Task: estimate the DD-PBE0 on HSE06 geometries result for Pt on Si's site in 3C-SiC (space group F-43m) (3C polytype, charge 0, spin 1, about Cs symmetry, nucleus: Pt with 4 C at 2.04 to 2.05 Å, part of the defect and with the most spin) (remark: transition-metal guests' couplings missed their lab check; the ground state is unsure; much of the isotropic part may be the PAW potential's error; the orbital term is left out, and may be large).
Answer: ¹⁹⁵Pt isotropic hyperfine constant -451 MHz

Task: estimate the HSE result for a Pt dopant on a Ga site (PtGa) in β-gallium oxide (charge 0, spin 1/2, on the Ga site with 6 O at a mean 2.00 Å, about C1 symmetry, nucleus: Pt with 6 O at 2.01 to 2.29 Å, part of the defect and with the most spin) (remark: transition-metal guests' couplings missed their lab check; much of the isotropic part may be the PAW potential's error; the orbital term is left out, and may be large).
Answer: ¹⁹⁵Pt isotropic hyperfine constant 62.5 MHz

Q: What does PBEsol on HSE06 geometries give for a Pt dopant on a Si site (PtSi) in zinc blende Si0.5Ge0.5 (space group F-43m) (an ordered alloy, charge +1, spin 1/2, about C3v symmetry, nucleus: Pt with 4 Ge at 2.42 to 2.43 Å, part of the defect and with the most spin) (remark: transition-metal guests' couplings missed their lab check; sensitive to the k-mesh; much of the isotropic part may be the PAW potential's error; the orbital term is left out, and may be large)?
A: The ¹⁹⁵Pt isotropic hyperfine constant is -38.7 MHz.